formula & symmetry & system & method & remark & result & lab value \\
\hline
Cu$_{2}$HgO$_{4}$ & P-1 & - & r²SCAN & - & ΔH$_{f}$ -0.48 eV per atom & - \\
tetragonal CaTiO$_{3}$ & I4/mcm & - & HSE06 & - & calculated direct gap E$_{g}$^dir 3.89 eV & CaTiO3 (orthorhombic perovskite, Pnma): smallest direct gap = 3.5 eV (Gamma-Gamma, approximate) \\
BaAu2O2 & I41/amd & - & r²SCAN & - & volume per atom 19.2 A^3/atom & - \\
TlBi$_{4}$S$_{7}$ & P-3m1 & - & r2SCAN+rVV10 & - & shear modulus 18 GPa; Young's modulus 46 GPa & - \\
LaBi$_{2}$O$_{4}$Cl & P4/mmm & element: O, temperature: 1200, vacancies: 2 & PET-MAD corrected by r2SCAN, by classical dynamics & - & log₁₀ of the oxygen self-diffusion coefficient (or its upper limit) from molecular dynamics with a DFT-corrected interatomic potential at 1200 K with 2% of O sites vacant -5.55 cm²/s; log σ$_{ion}$ (or upper bound) for O at T = 1200 K and 2% O-site vacancy concentration 0.07 log₁₀ of S/cm; O diffusion activation energy E$_{a}$ (2% of O sites vacant, MD with a DFT-corrected MLIP) 0.28 eV & - \\
LiYF$_{4}$ & I4$_{1}$/a & - & rVV10 & - & net spin moment 0.00 μB per atom & - \\
Ag2HgSiSe2S2 & C2 & - & HSE06 & - & calculated direct gap E$_{g}$^dir 1.43 eV; calculated band gap in the presence of spin-orbit coupling 1.24 eV & - \\
NiTiF$_{8}$ & P2$_{1}$2$_{1}$2 & ISPIN = 1 & r2SCAN+rVV10 & - & calculated density 3.77 g/cm³; cohesive energy 4.30 eV per atom & - \\
LuPa$_{3}$N$_{4}$ (112) surface & P4/nmm & - & r²SCAN & - & WF 2.47 eV & - \\
Sc$_{9}$Os$_{6}$Te$_{2}$ & P4mm & - & r²SCAN & - & volume per atom 20.5 A^3/atom & - \\
AcTaO$_{4}$ (100) surface & P2$_{1}$/c & - & r²SCAN & perhaps lowered by a distortion & surface formation energy 0.63 J/m² & - \\
La2Si2O7 & P21/m & (011) surface & r²SCAN & - & surface formation energy 0.96 J/m² & - \\
LuAgS$_{2}$ & R-3m & P$_{S}$ & the study of a defect (r2SCAN, against HSE06's band edges, with one trapped carrier's self-interaction removed) & - & defect formation energy E$_{f}$ (E$_{F}$ at midgap, most favorable chemical potentials) 2.95 eV & - \\
Eu$_{2}$MoO$_{6}$ & C2/c & - & GGA-PBEsol & - & PBEsol band gap excluding f states (at the Hubbard-I valence) 2.0 eV & - \\
Tl$_{2}$TiF$_{6}$ & R-3m & - & r²SCAN & - & volume per atom 17.0 A^3/atom & - \\
Cs$_{2}$SiP$_{2}$ & Ibam & - & r²SCAN & - & calculated density 3.53 g/cm³; energy above the convex hull of competing phases -119 meV per atom; cohesive energy 3.18 eV per atom & - \\